Simulation summary

InGa7As3Sb5 [Pm], neutral As vacancy (site 2 of 3), 32-atom cell, from the pure elements / GGA-PBEsol / E_f: 2.09 eV
Ti8ZnSb2 [P-1], neutral Ti vacancy (site 2 of 4), 33-atom cell, from the pure elements / GGA-PBEsol (remark: doubtful: it relaxed to a cell whose proportions differ from the given one's by over 8%) / E_f: 1.75 eV
AgSn4Sb5 [I4/mmm], neutral Sb vacancy (next to 4 Ag and 2 Sn), 50-atom cell, from the pure elements / r²SCAN (remark: doubtful: the cells may differ in a second way, such as a distortion that only some of them made, so their differences needn't come from the stated change) / E_f: 0.08 eV
tetragonal Ga₄AlAs₅ [I4̄m2], neutral Ga(Al), 50-atom simulation cell, with respect to the elemental phases / HSE (remark: doubtful: it includes the strain energy of another functional's geometry) / E_f: 0.32 eV
orthorhombic YTaO₄ [Pmn2₁], neutral V(Y), 24-atom simulation cell, with respect to the elemental phases / MACE-MPA-0+D3(BJ) (machine-learned potential) / E_f: 13.05 eV
SrScPt2Zn [I-4m2], neutral O interstitial, 25-atom cell, from the pure elements / r²SCAN / E_f: -3.21 eV
SrTa2Nb2O6 [P4/mmm], neutral O vacancy (4-fold site), 33-atom cell, from the pure elements / GGA-PBEsol / E_f: 6.34 eV
rhombohedral Al₂NP [R3m], neutral V(P), 52-atom simulation cell, with respect to the elemental phases / rev-vdW-DF2 / E_f: 1.25 eV
tetragonal SrLaRh₂N₂ [P4̄m2], neutral Nᵢ, 24-atom simulation cell, with respect to the elemental phases / r²SCAN / E_f: 1.16 eV
tetragonal HfPd₆In [P4/mmm], neutral In(Pd) (next to 4 In and 8 Pd), 32-atom simulation cell, with respect to the elemental phases / SOGGA / E_f: -0.19 eV
Sc2Zr2BiAs [I4mm], neutral Sc vacancy (9-fold site), 30-atom cell, from the pure elements / r²SCAN / E_f: 2.08 eV
monoclinic YSc₂In₃N₆ [Cm], neutral V(Sc) (site 1 of 2), 24-atom simulation cell, with respect to the elemental phases / GGA-PBEsol (remark: doubtful) / E_f: 9.05 eV
tetragonal TiCo₂Al₂ [I4/mmm], neutral Hᵢ, 25-atom simulation cell, with respect to the elemental phases / HSE (remark: doubtful: it includes the strain energy of another functional's geometry) / E_f: -0.33 eV
monoclinic Ti₄CuBi₂ [C2/c], neutral Ti(Bi), 28-atom simulation cell, with respect to the elemental phases / r²SCAN / E_f: 1.69 eV
triclinic Ti₅Cu₂Al₃ [P1̄], neutral Ti(Al) (next to 3 Al, 1 Cu and 8 Ti), 30-atom simulation cell, with respect to the elemental phases / HSE (remark: doubtful: it includes the strain energy of another functional's geometry) / E_f: 1.23 eV
tetragonal Nb₈Pd [I4/mmm], neutral Nᵢ, Pd-rich environment, 27 atoms per supercell / GGA-PBEsol / E_f: -2.11 eV
LuRhSn [P31m], neutral Lu-on-Rh antisite (next to 6 Lu and 3 Sn), 27-atom cell, from the pure elements / GGA-PBEsol / E_f: 2.55 eV
Zn4S3Te [R3m], neutral S vacancy (site 1 of 3), 32-atom cell, from the pure elements / SCAN+rVV10 (remark: doubtful: it includes the strain energy of another functional's geometry) / E_f: 4.30 eV
tetragonal Ca₂PdCu₄Ge₃ [P4̄m2], neutral Geᵢ, 30-atom simulation cell, with respect to the elemental phases / r²SCAN / E_f: 1.50 eV
tetragonal Sc₅Rh₄Sn [P4/mmm], neutral Rh(Sc) (site 3 of 3), 40-atom simulation cell, with respect to the elemental phases / r²SCAN (remark: doubtful) / E_f: 1.54 eV
tetragonal Li₂HgBr₄ [P4̄2m], neutral V(Li), 28-atom simulation cell, with respect to the elemental phases / LAK (remark: doubtful: it includes the strain energy of another functional's geometry) / E_f: 4.58 eV
monoclinic PdSe₆Cl₂ [P2₁/c], neutral V(Pd), 36-atom simulation cell, with respect to the elemental phases / HSE (remark: doubtful: it includes the strain energy of another functional's geometry) / E_f: 3.12 eV
trigonal Mg₇Zn [P3m1], neutral V(Mg) (site 3 of 3), Mg-rich environment, 72 atoms per supercell / AM05 (remark: doubtful: it includes the strain energy of another functional's geometry) / E_f: 0.87 eV
monoclinic MgNiF₅ [C2/c], neutral Mg(Ni), 28-atom simulation cell, with respect to the elemental phases / HSE (remark: not the ground state; doubtful: it includes the strain energy of another functional's geometry) / E_f: -2.00 eV
monoclinic Cd₂Zn₃S₂Se₃ [Cm], neutral S(Se) (next to 4 Zn), 30-atom simulation cell, with respect to the elemental phases / r²SCAN / E_f: -0.19 eV
tetragonal Mg₂ZrRh [P4mm], neutral V(Mg) (12-fold site), 32-atom simulation cell, with respect to the elemental phases / PET-OMat-S (machine-learned potential) / E_f: 1.23 eV
HfZr2TiN4 [I-4m2], neutral Zr-on-Ti antisite, 32-atom cell, from the pure elements / r²SCAN / E_f: -0.21 eV
Ag3NbSe2Te2 [Cmm2], neutral Ag-on-Nb antisite, 32-atom cell, from the pure elements / WC (remark: doubtful: it includes the strain energy of another functional's geometry) / E_f: 4.33 eV
Mg4SnSiO8 [C2/m], neutral O vacancy (next to 3 Mg and 1 Sn), 28-atom cell, from the pure elements / DFT-LDA (remark: doubtful: it includes the strain energy of another functional's geometry) / E_f: 4.98 eV
monoclinic In₃Ga₅P₇As [Cm], neutral V(P) (site 4 of 7), 32-atom simulation cell, with respect to the elemental phases / MACE-MPA-0+D3(BJ) (machine-learned potential) / E_f: 2.53 eV
tetragonal Sr₂MgPt₄Ga₃ [P4̄m2], neutral V(Ga) (8-fold site), 40-atom simulation cell, with respect to the elemental phases / r2SCAN+SOC (remark: doubtful: it includes the strain energy of another functional's geometry) / E_f: 1.94 eV
rhombohedral Hf₂GaC [R3̄m], neutral V(Ga), 28-atom simulation cell, with respect to the elemental phases / GGA-PBEsol / E_f: 2.36 eV